bare CoSi2(111), ending in a Si-Co-Si trilayer, surface Co atom (bonded to 7 Si, and to C of the adsorbate; 1.2 Å below the adsorbate-free surface's top heavy atom) beside intact adsorbed W(CO)6, coverage 0.91 per nm²
functional: PBEsol ΔSCF on r2SCAN+rVV10 geometries
remark: its lab check passed, but had no case like this; partly dissociated, with a bond stretched by over 18%; at best metastable, as a reacted form is lower
Co 2p3/2 BE shift from the substrate signal: 0.03 eV